Computed values

bare (110) face of tungsten, reaction HfCl4 → HfCl3* + Cl* at a full inhibitor layer of diethyl disulfide (bound by Et2S2 → 2 C2H5S*; 2.7 per nm²), less one molecule per cell,, 1.48 nm² cell, gas at 10 Pa | transition-state theory on optB88-vdW//r2SCAN+rVV10 (remark: not checked against measurements; from a constrained structure, not a true saddle; the inhibitors move aside, over an unknown barrier; the rate leaves out the wait in a deeper state, so may be far too fast; the top may be a constrained point on the way into the layer; with estimated vibrations) | Arrhenius activation energy referenced to the adsorbed state at 250 °C 0.05 eV | log10(k/s⁻¹) from the adsorbed state at 250 °C 11.6 | base-10 logarithm of the reverse rate coefficient in s⁻¹ at 250 °C -1.8 | log10 γ (γ = reaction probability per collision) at 250 °C -0.1
bare Ru(0001), reaction HfCl4 → HfCl3* + Cl* at a full inhibitor layer of benzenethiol (bound by PhSH → C6H5* + S* + ½ H2; 1.9 per nm²), 1.57 nm² cell, gas at 10 Pa | transition-state theory on optB88-vdW//r2SCAN+rVV10 (remark: not checked against measurements; a higher saddle may lie on the way; from a constrained structure, not a true saddle; the inhibitors move aside, over an unknown barrier; with estimated vibrations) | Arrhenius activation energy referenced to the adsorbed state at 250 °C 0.36 eV | log10(k/s⁻¹) from the adsorbed state at 250 °C 9.7 | base-10 logarithm of the reverse rate coefficient in s⁻¹ at 250 °C 8.9 | log10(r_fwd / s⁻¹) per site at 250 °C, reverse reaction neglected 3.1
bare (111) face of copper, reaction SiMe3Cl → C3H8ClSi* + H* (by C-H scission; SiMe3Cl = chlorotrimethylsilane), 0.88 nm² cell, gas at 10 Pa | transition-state theory on rev-vdW-DF2//r2SCAN+rVV10 (remark: this method missed its lab check on sticking probabilities) | Arrhenius activation energy referenced to the adsorbed state at 250 °C 1.30 eV | log10(k/s⁻¹) from the adsorbed state at 250 °C -0.5 | base-10 logarithm of the reverse rate coefficient in s⁻¹ at 250 °C 5.5 | log10 γ (γ = reaction probability per collision) at 250 °C -12.9
amorphous SiO2 film surface with an areal OH density of 4.1/nm², reaction O-H* + HfI4 → O-HfI3* + HI at a full inhibitor layer of (dimethylamino)trimethylsilane (bound by SiMe3(NMe2) + H* → SiC3H9* + C2H7N; 2.8 per nm²), 1.45 nm² cell, gas at 10 Pa | transition-state theory on rev-vdW-DF2//r2SCAN+rVV10 (remark: not checked against measurements; an unconfirmed saddle; one patch of a glass that a learned potential made; the slab has a lower form; with estimated vibrations) | Arrhenius activation energy referenced to the adsorbed state at 250 °C 2.03 eV | log10(k/s⁻¹) from the adsorbed state at 250 °C -6.6 | base-10 logarithm of the reverse rate coefficient in s⁻¹ at 250 °C 9.4 | log10 γ (γ = reaction probability per collision) at 250 °C -21.8
clean CoSi2(111) whose top three atomic planes are Si, Co and Si, in that order, reaction BuSH → SBu* + H* (by S-H scission; BuSH = butanethiol), 1.10 nm² cell, gas at 10 Pa | transition-state theory on r2SCAN+rVV10 (remark: this method missed its lab check on sticking probabilities) | Arrhenius activation energy referenced to the adsorbed state at 250 °C 0.33 eV | log10 A (s⁻¹), reaction from the adsorbed state, 250 °C 13.3 | log10(k/s⁻¹) from the adsorbed state at 250 °C 10.1 | base-10 logarithm of the reverse rate coefficient in s⁻¹ at 250 °C -0.8 | log10 γ (γ = reaction probability per collision) at 250 °C 0.0
amorphous Si3N4 slab with coverages of 4.3 NH2 nm⁻² and 4.3 NH nm⁻², holding the Mo(cht)(CO)2 fragment left when Mo(cht)(CO)3 loses CO, reaction Mo(cht)(CO)2* + H2 → Mo(cht)(CO)2(H2) (which leaves the surface), 1.16 nm² cell, gas at 10 Pa | transition-state theory on rev-vdW-DF2//r2SCAN+rVV10 (remark: not checked against measurements; a lower path may exist; its edge-sharing tetrahedra may be unusually reactive; one patch of a glass that a learned potential made; the slab has a lower form) | Arrhenius activation energy referenced to the adsorbed state at 250 °C 1.05 eV | log10(k/s⁻¹) from the adsorbed state at 250 °C 1.9 | base-10 logarithm of the reverse rate coefficient in s⁻¹ at 250 °C 9.0 | log10 γ (γ = reaction probability per collision) at 250 °C -11.3
amorphous HfO2 film surface with an areal OH density of 6.7/nm², reaction [C6H6N]* + HfCp2Me2 → Me* + [C6H6N]Hf(C5H5)2Me (HfCp2Me2 = bis(cyclopentadienyl)dimethylhafnium) at a full inhibitor layer of aniline (bound by aniline + OH* → C6H6N* + H2O; 4.2 per nm²), 1.19 nm² cell, gas at 10 Pa | transition-state theory on optB88-vdW//r2SCAN+rVV10 (remark: not checked against measurements; one patch of a glass that a learned potential made; with estimated vibrations) | Arrhenius activation energy referenced to the adsorbed state at 250 °C 2.33 eV | log10(k/s⁻¹) from the adsorbed state at 250 °C -11.1 | base-10 logarithm of the reverse rate coefficient in s⁻¹ at 250 °C -8.7 | Arrhenius activation energy for product desorption into the gas phase at 250 °C 1.19 eV | 250 °C desorption rate constant of the gaseous product, as log10(k/s⁻¹) 8.3 | log10 γ (γ = reaction probability per collision) at 250 °C -21.8
amorphous InGaZnO4 film surface with an areal OH density of 6.9/nm², reaction O-H* + Ru(EtCp)2 → O-Ru(EtCp)* + EtCpH (Ru(EtCp)2 = bis(ethylcyclopentadienyl)ruthenium) at a full inhibitor layer of (dimethylamino)trimethylsilane (bound by SiMe3(NMe2) + H* → SiC3H9* + C2H7N; 3.4 per nm²), 1.16 nm² cell, gas at 10 Pa | transition-state theory on rev-vdW-DF2//r2SCAN+rVV10 (remark: not checked against measurements; crowded by its periodic images; from a constrained structure, not a true saddle; one patch of a glass that a learned potential made; the slab has a lower form; with estimated vibrations) | Arrhenius activation energy referenced to the adsorbed state at 250 °C 5.15 eV | log10(k/s⁻¹) from the adsorbed state at 250 °C -36.9